Computed values

Calculations on the reaction Ru(CH2CHCH2)2(cod)* → Ru(CH2CHCH2)(CH2CCH2)(cod)* + H* on Ru(0001) (cod: 1,5-cyclooctadiene) with rev-vdW-DF2 (remark: this method puts whole depositions too far uphill; a bond is so stretched that an adsorbate may be little more than its pieces) yield a reaction energy E_rxn, non-interacting separate adsorbates of -2.12 eV.

Calculations on the reaction GeH2* → GeH* + H* (decomposition of an adsorbed fragment; the group's H moves to a surface Ge atom that is two bonds from its site) bridging the two atoms of one dimer (Ge and Ge) on (001)-(2×1) surface of Ge, clean away from the reaction site (2.56 nm² supercell) with rev-vdW-DF2//r2SCAN+rVV10 (remark: not checked against measurements) yield a ΔE_rxn of -0.23 eV.

With rev-vdW-DF2, we obtain for the reaction CO* → C* + O* on Al-terminated Al3Ta(110) (remark: not checked against measurements) a reaction energy E_rxn, non-interacting separate adsorbates of -0.78 eV.

Calculations on the reaction Ir(C2H4)(Cp)* → Ir(Cp)* + C2H4* on Si-terminated IrSi(011) (axes b < a < c) with RPBE//rev-vdW-DF2 (remark: this method puts whole depositions too far uphill) yield a reaction energy E_rxn, non-interacting separate adsorbates of -1.13 eV.

With r2SCAN+rVV10//rev-vdW-DF2, we obtain for the reaction Zn(C2H5)(hfac)* → Zn(C2H5)* + hfac* on Cu(111) (hfac: hexafluoroacetylacetonate) (remark: this method puts whole depositions too far uphill) a reaction energy E_rxn, non-interacting separate adsorbates of 0.20 eV.

With r2SCAN+rVV10, we obtain for the reaction O-H* + MoCl5 → O-MoCl4* + HCl at a full inhibitor layer of butylphosphonic acid (bound by BuPO3H2 + OH* → PC4H10O3* + H2O; 5.6 per nm²), less one molecule per cell, on Cu2O(100) with 5.6×10¹⁴ cm⁻² bridging OH (copper native oxide model) (surface cell area 1.43 nm²) (remark: not checked against measurements; a surface atom is drawn up, over an unknown barrier; the reference layer relaxed to a lower form) an overall reaction energy, separated reactants to separated products of 0.99 eV.

Calculations on the reaction CHCCHC* + O* → CCHCC* + OH* on Co(0001) with RPBE//rev-vdW-DF2 (remark: not checked against measurements) yield a reaction energy E_rxn, non-interacting separate adsorbates of 0.66 eV.

With RPBE//rev-vdW-DF2, we obtain for the TiSi2(131) surface step CH3NH(ad) → CH3N(ad) + H(ad) (Strukturbericht C54, Si/Ti-terminated, cell edges a < b < c) (remark: not checked against measurements) a reaction energy E_rxn, non-interacting separate adsorbates of -0.27 eV.